Simulation summary

amorphous gallium zinc oxide (Ga:Zn = 1:5 in atomic ratio) with interstitial oxygen, where at net charge 0 the defect is a peroxide dumbbell, its two O ends bound to Zn at 2.02/2.03/2.10 Å and 1.96/2.16 Å respectively / HISS (remark: a learned potential made the glass; not checked against measurements, and a related check on crystals missed; one site in one model; a lower form exists; includes a lasting rearrangement of the glass) / transition level (0/2-) below Ec 1.32 eV / transition level (0/2-) above Ev 2.04 eV
H-covered InP(001), 2×2 reconstructed, reaction SiH4(g) + H* → SiH3* + H2(g) (exchange with a surface group; the molecule's H atom bonds to the surface group's H atom, and the rest of the molecule stays on the surface) at a surface P atom, one hydrogen atom per dimer, 1.39 nm² surface cell / rev-vdW-DF2//r2SCAN+rVV10 (remark: not checked against measurements) / reaction energy with both reactants and products at infinite separation -0.15 eV / reaction energy ΔE, separated reactants → separated products, at the most favorable site found -0.35 eV / energy of the adsorbed products relative to the separated reactants, before desorption -0.19 eV
otherwise clean Ge(001)-2×1, reaction SiH2Cl* → SiHCl* + H* (decomposition of an adsorbed fragment; the group's H moves to a surface Ge atom that is three or more bonds from its site, and its Si atom bonds to a surface Ge atom that is two bonds from its site) at the two atoms of one dimer (Ge-SiH2Cl and Ge-Cl), 2.56 nm² cell / transition-state theory on HSE06-D3(BJ)//r2SCAN+rVV10 (remark: r2SCAN+rVV10 missed its lab check on barriers; a higher saddle may lie on the way; a state with two lone dangling bonds may have a lower, spin-polarized form; other bonds change too; the reference surface relaxed to a lower form) / decadic logarithm of the kinetic constant for passing over the barrier, k in s⁻¹, at 300 °C 0.6 / decadic logarithm of the kinetic constant for passing over the barrier, k in s⁻¹, at 400 °C 2.4 / decadic logarithm of the kinetic constant for passing over the barrier, k in s⁻¹, at 500 °C 3.7
amorphous indium gallium zinc oxide with an atomic ratio of In:Ga:Zn = 1:2:1, Zn atom (bonded to 4 O; 2.70 Å from the defect) at interstitial H (charge -1; as H on metal; nearest metals Ga at 1.6 Å, Ga at 2.7 Å, Zn at 2.7 Å, Zn at 3.0 Å and Zn at 3.3 Å) / r2SCAN (remark: such values missed their lab check; a learned potential made the glass; usually not the lowest form at this charge) / ⁶⁷Zn quadrupolar coupling constant C_Q -11.1 MHz / ηQ 0.83
4H-SiC(0001), with one OH on each top Si atom, band of the Si-O stretch of OH bonded to Si (the lower in wavenumber of 2 such; 8 modes per cell) at the reacting site before the step O-H* + MoO2Cl2 → O-MoO2Cl* + HCl, 1.0 nm² cell / rev-vdW-DF2 (remark: not checked against measurements; an idealized termination) / IR intensity per cell from the dynamic dipole normal to the surface 0.8 km/mol
N_O with added H near the a-SiO₂/a-InGaZnO₄ interface, depth in a-InGaZnO₄ = 6.3 Å, relative to interface 2 / HSE06 (remark: one site in one model; the passivant doesn't stay bonded at the defect) / net spin magnetic moment in charge state +6 0.00 μB
amorphous InZnO_x (In/Zn = 2/1), Zn atom (bonded to 4 O; 2.44 Å from the defect) at interstitial H (charge -1; as a hydroxyl; nearest metals Zn at 2.3 Å, Zn at 2.4 Å, Zn at 2.7 Å, In at 2.7 Å and In at 3.0 Å) / r2SCAN (remark: not checked against measurements; a learned potential made the glass; it may ionize in a larger cell; metals trap two of the electrons, and in HSE06 such forms are almost never as stable as charge +1; without the cell's charged background, about 0.2 eV higher per unit of positive charge; with the core hole its sign may differ) / initial-state Zn 1s core-level shift (CLS) from the mean Zn binding energy in the defect-free film 0.28 eV / initial-state zinc 1s core-electron binding energy minus that of the same atom without the defect 0.14 eV
m-HfO₂, F_O-La_Hf complex, charge -1, spin 1/2, on the O site with 3 Hf at a mean 2.08 Å, about C1 symmetry, nucleus: Hf with 7 O at 2.07 to 2.25 Å, 3.17 Å from the atom with the most spin / DD-PBE0 on HSE06 geometries (remark: hardly checked against measurements for such a metal; this charge is never the stable one; the orbital term is left out, and may be large; the isotropic part lacks core polarization) / isotropic component of the ¹⁷⁷Hf hyperfine tensor -18.3 MHz / dipolar ¹⁷⁷Hf hyperfine coupling constant T (A∥ = a_iso + 2T) 6.54 MHz